DFT results

r²SCAN run on hexagonal PdNiSn (10-10) [P-62m, No. 189], 6.1-Å-thick slab finished: mean nearest-neighbour distance = 2.579 angstrom, film thickness measured between the outermost atomic centers = 4.330 angstrom, separation of the closest pair of atoms = 2.532 angstrom
HSE06+D3 run on SiAsS [P-1], sheet, 1 layer finished: mean nearest-neighbour distance = 2.227 angstrom, thickness between the outermost atoms = 2.788 angstrom, unit-cell parameter a = 4.392 angstrom, lattice constant b = 5.845 angstrom
HSE run on monoclinic Al3PAs2 (100) [C2, No. 5], 17.8-Å-thick slab finished: mean nearest-neighbour distance = 2.391 angstrom, film thickness measured between the outermost atomic centers = 16.38 angstrom, separation of the closest pair of atoms = 2.325 angstrom
HSE run on KTaN2 [I-42d], (110) surface, 6.1 Å film finished: mean nearest-neighbour distance = 2.106 angstrom, film thickness measured between the outermost atomic centers = 4.884 angstrom, separation of the closest pair of atoms = 1.784 angstrom
r²SCAN run on tetragonal MgHfSb (001) [P4/nmm, No. 129], 7.3-Å-thick slab finished: mean nearest-neighbour distance = 3.037 angstrom, film thickness measured between the outermost atomic centers = 4.536 angstrom, separation of the closest pair of atoms = 3.037 angstrom
r²SCAN run on tetragonal Ta3Mo (100) [P4/nmm, No. 129], 9.7-Å-thick slab finished: mean nearest-neighbour distance = 2.710 angstrom, film thickness measured between the outermost atomic centers = 7.866 angstrom, separation of the closest pair of atoms = 2.631 angstrom
HSE run on monoclinic K2RuBr6 (110) [C2/m, No. 12], 11.7-Å-thick slab finished: mean nearest-neighbour distance = 2.679 angstrom, film thickness measured between the outermost atomic centers = 9.098 angstrom, separation of the closest pair of atoms = 2.444 angstrom
r²SCAN run on tetragonal Ni3CuAl2 (101) [P4/mmm, No. 123], 8.2-Å-thick slab finished: mean nearest-neighbour distance = 2.400 angstrom, film thickness measured between the outermost atomic centers = 7.021 angstrom, separation of the closest pair of atoms = 2.312 angstrom
r²SCAN run on trigonal Zr4Sn2CN (11-20) [P-3m1, No. 164], 6.6-Å-thick slab finished: mean nearest-neighbour distance = 2.386 angstrom, film thickness measured between the outermost atomic centers = 5.079 angstrom, separation of the closest pair of atoms = 2.100 angstrom
r²SCAN run on tetragonal PtNi4 (110) [I4/m, No. 87], 4.0-Å-thick slab finished: mean nearest-neighbour distance = 2.374 angstrom, film thickness measured between the outermost atomic centers = 2.922 angstrom, separation of the closest pair of atoms = 2.345 angstrom
r²SCAN run on Hf4NiGe4 [C2/m], (110) surface, 10.4 Å film finished: mean nearest-neighbour distance = 2.551 angstrom, film thickness measured between the outermost atomic centers = 10.31 angstrom, separation of the closest pair of atoms = 2.350 angstrom
r²SCAN run on triclinic In6HgTe4 (110) [P-1, No. 2], 4.0-Å-thick slab finished: mean nearest-neighbour distance = 2.916 angstrom, film thickness measured between the outermost atomic centers = 3.457 angstrom, separation of the closest pair of atoms = 2.776 angstrom
r²SCAN run on NiGe2 [Fm-3m], (311) surface, 8.5 Å film finished: mean nearest-neighbour distance = 2.394 angstrom, film thickness measured between the outermost atomic centers = 7.498 angstrom, separation of the closest pair of atoms = 2.319 angstrom
r²SCAN run on tetragonal MgCu4P2 (001) [P42/mnm, No. 136], 3.7-Å-thick slab finished: mean nearest-neighbour distance = 2.262 angstrom, film thickness measured between the outermost atomic centers = 3.614 angstrom, separation of the closest pair of atoms = 2.231 angstrom
r²SCAN run on orthorhombic Pt5Zn2Al (100) [Pbam, No. 55], 5.4-Å-thick slab finished: mean nearest-neighbour distance = 2.530 angstrom, film thickness measured between the outermost atomic centers = 4.108 angstrom, separation of the closest pair of atoms = 2.448 angstrom
r²SCAN run on rhombohedral CoPt2Ni (11-20) [R-3m, No. 166], 12.0-Å-thick slab finished: mean nearest-neighbour distance = 2.564 angstrom, film thickness measured between the outermost atomic centers = 10.68 angstrom, separation of the closest pair of atoms = 2.412 angstrom
r²SCAN run on tetragonal FeNiZn2 (110) [P4/mmm, No. 123], 3.7-Å-thick slab finished: mean nearest-neighbour distance = 2.424 angstrom, film thickness measured between the outermost atomic centers = 2.053 angstrom, separation of the closest pair of atoms = 2.361 angstrom
r²SCAN run on hexagonal HfAuAl (11-20) [P63/mmc, No. 194], 8.9-Å-thick slab finished: mean nearest-neighbour distance = 2.691 angstrom, film thickness measured between the outermost atomic centers = 7.043 angstrom, separation of the closest pair of atoms = 2.504 angstrom
HSE run on tetragonal KLi2F3 (100) [I4/mmm, No. 139], 7.5-Å-thick slab finished: mean nearest-neighbour distance = 1.997 angstrom, film thickness measured between the outermost atomic centers = 5.828 angstrom, separation of the closest pair of atoms = 1.803 angstrom
r²SCAN run on orthorhombic AgAl3 (100) [Pmmn, No. 59], 7.3-Å-thick slab finished: mean nearest-neighbour distance = 2.704 angstrom, film thickness measured between the outermost atomic centers = 5.788 angstrom, separation of the closest pair of atoms = 2.667 angstrom
HSE run on CsO4Br [I41/amd], (001) surface, 18.5 Å film finished: mean nearest-neighbour distance = 1.879 angstrom, film thickness measured between the outermost atomic centers = 16.70 angstrom, separation of the closest pair of atoms = 1.608 angstrom
r²SCAN run on monoclinic TiTaO4 (010) [P2/c, No. 13], 16.9-Å-thick slab finished: mean nearest-neighbour distance = 1.928 angstrom, film thickness measured between the outermost atomic centers = 15.70 angstrom, separation of the closest pair of atoms = 1.858 angstrom
GGA-PBEsol run on Heusler TiFe2Al (110), 6.1-Å-thick slab finished: mean nearest-neighbour distance = 2.435 angstrom, film thickness measured between the outermost atomic centers = 4.320 angstrom, separation of the closest pair of atoms = 2.391 angstrom
GGA-PBEsol run on hexagonal UCoAl (10-10) [P-62m, No. 189], 11.2-Å-thick slab finished: mean nearest-neighbour distance = 2.510 angstrom, film thickness measured between the outermost atomic centers = 9.882 angstrom, separation of the closest pair of atoms = 2.409 angstrom